First-principles data

Crystal, Method, Remark, Result
amorphous silicon-selenium (24 at.% Si and 76 at.% Se), r2SCAN+rVV10, a learned potential made the glass, mean Born effective charge (BEC) on selenium atoms -0.70 e; mean Born effective charge (BEC) on silicon atoms 2.23 e
amorphous Ta19.2Ba7.5Si5.9O67.4, r2SCAN+rVV10, a learned potential made the glass, mean Born effective charge (BEC) on barium atoms 2.84 e; mean Born effective charge (BEC) on oxygen atoms -2.22 e; mean Born effective charge (BEC) on silicon atoms 3.63 e; mean Born effective charge (BEC) on tantalum atoms 5.55 e
amorphous Ti20.1Al15.8O64, r2SCAN+rVV10, a learned potential made the glass, mean Born effective charge (BEC) on aluminum atoms 3.17 e; mean Born effective charge (BEC) on oxygen atoms -2.26 e; mean Born effective charge (BEC) on titanium atoms 4.71 e
amorphous B25.6Ge6Si6O62.4, r2SCAN+rVV10, a learned potential made the glass, mean Born effective charge (BEC) on boron atoms 2.25 e; mean Born effective charge (BEC) on germanium atoms 3.18 e; mean Born effective charge (BEC) on oxygen atoms -1.55 e; mean Born effective charge (BEC) on silicon atoms 3.29 e
amorphous Ge2As3Sb2Te3, r2SCAN+rVV10, a learned potential made the glass, mean Born effective charge (BEC) on arsenic atoms -0.50 e; mean Born effective charge (BEC) on germanium atoms 1.66 e; mean Born effective charge (BEC) on antimony atoms 1.84 e; mean Born effective charge (BEC) on tellurium atoms -1.83 e
amorphous Zn69In31 oxide, r2SCAN+rVV10, a learned potential made the glass, mean Born effective charge (BEC) on indium atoms 3.16 e; mean Born effective charge (BEC) on oxygen atoms -2.11 e; mean Born effective charge (BEC) on zinc atoms 2.11 e
amorphous Hf23.8Al8.3Mg4O64, r2SCAN+rVV10, a learned potential made the glass, mean Born effective charge (BEC) on aluminum atoms 3.02 e; mean Born effective charge (BEC) on hafnium atoms 4.82 e; mean Born effective charge (BEC) on magnesium atoms 2.16 e; mean Born effective charge (BEC) on oxygen atoms -2.32 e
amorphous (Hf0.94Ti0.06)O2, r2SCAN+rVV10, a learned potential made the glass, mean Born effective charge (BEC) on hafnium atoms 5.04 e; mean Born effective charge (BEC) on oxygen atoms -2.51 e; mean Born effective charge (BEC) on titanium atoms 4.58 e
amorphous In25.9Si5.8Sn3.9Zn3.1O61.3, r2SCAN+rVV10, a learned potential made the glass, mean Born effective charge (BEC) on indium atoms 3.26 e; mean Born effective charge (BEC) on oxygen atoms -2.05 e; mean Born effective charge (BEC) on silicon atoms 3.28 e; mean Born effective charge (BEC) on tin atoms 3.96 e; mean Born effective charge (BEC) on zinc atoms 2.16 e
amorphous Ti17.9Bi14.1Nb3.2O64.9, r2SCAN+rVV10, a learned potential made the glass, mean Born effective charge (BEC) on bismuth atoms 4.59 e; mean Born effective charge (BEC) on niobium atoms 6.23 e; mean Born effective charge (BEC) on oxygen atoms -2.73 e; mean Born effective charge (BEC) on titanium atoms 5.12 e
"amorphous germanium-arsenic-selenium (43 at.% Ge, 17 at.% As and 40 at.% Se)", r2SCAN+rVV10, a learned potential made the glass, mean Born effective charge (BEC) on arsenic atoms -0.45 e; mean Born effective charge (BEC) on germanium atoms 1.93 e; mean Born effective charge (BEC) on selenium atoms -1.92 e
amorphous Sn29In28Zr25Ga18 oxide, r2SCAN+rVV10, a learned potential made the glass, mean Born effective charge (BEC) on gallium atoms 3.09 e; mean Born effective charge (BEC) on indium atoms 3.36 e; mean Born effective charge (BEC) on oxygen atoms -2.22 e; mean Born effective charge (BEC) on tin atoms 4.12 e; mean Born effective charge (BEC) on zirconium atoms 4.93 e
amorphous Ca16.6O55.7Al18Ba3Y1.5B3.2Mg2, r2SCAN+rVV10, a learned potential made the glass, mean Born effective charge (BEC) on yttrium atoms 3.52 e
amorphous Al15.5Sn12.7Zn11.5O60.2, r2SCAN+rVV10, a learned potential made the glass, mean Born effective charge (BEC) on aluminum atoms 2.82 e; mean Born effective charge (BEC) on oxygen atoms -1.95 e; mean Born effective charge (BEC) on tin atoms 3.87 e; mean Born effective charge (BEC) on zinc atoms 2.13 e
amorphous Si16.9B10.2P6.8O66.1, r2SCAN+rVV10, a learned potential made the glass, mean Born effective charge (BEC) on boron atoms 2.32 e; mean Born effective charge (BEC) on oxygen atoms -1.56 e; mean Born effective charge (BEC) on phosphorus atoms 3.44 e; mean Born effective charge (BEC) on silicon atoms 3.31 e
amorphous Al34.3Ba10.4B2.4O28.1N24.9, r2SCAN+rVV10, a learned potential made the glass, mean Born effective charge (BEC) on aluminum atoms 2.48 e; mean Born effective charge (BEC) on boron atoms 1.49 e; mean Born effective charge (BEC) on barium atoms 2.68 e; mean Born effective charge (BEC) on nitrogen atoms -2.35 e; mean Born effective charge (BEC) on oxygen atoms -2.08 e